a-InGaZnO₄ model prepared by cooling at 3 K/ps, O atom (bonded to 3 In and 1 Ga at 1.89 to 2.30 Å), non-defective cell, melt-quench realization 5
functional: LAK on r2SCAN geometries
remark: such values missed their lab check; a learned potential made the glass
C_Q (e²qQ/h) of ¹⁷O: -1.97 MHz

amorphous oxide with a metal composition of In:Ga:Zn = 2:2:1, O atom (bonded to 2 In, 1 Ga and 1 Zn at 1.84 to 2.44 Å), non-defective cell, melt-quench realization 8
functional: r2SCAN with semicore states
remark: such values missed their lab check; a learned potential made the glass; the sign means little, as η is near 1
C_Q (e²qQ/h) of ¹⁷O: -3.12 MHz

amorphous oxide with a metal composition of In:Ga:Zn = 1:3:2, O atom (bonded to 1 In, 1 Ga and 1 Zn; 2.54 Å from the defect) at an O vacancy holding two H (charge +2; as one H on metal and a hydroxyl; the missing O was bonded to 2 In, 1 Ga and 1 Zn; nearest metals Ga at 1.7 Å, In at 2.2 Å, Zn at 2.6 Å, In at 2.7 Å and Ga at 3.7 Å)
functional: LAK on r2SCAN geometries
remark: such values missed their lab check; a learned potential made the glass
C_Q (e²qQ/h) of ¹⁷O: 4.69 MHz

glassy In₂O₃, O atom (bonded to 4 In at 2.11 to 2.26 Å), non-defective cell, melt-quench realization 1
functional: HSE06 on r2SCAN geometries
remark: such values missed their lab check; a learned potential made the glass
C_Q (e²qQ/h) of ¹⁷O: 1.88 MHz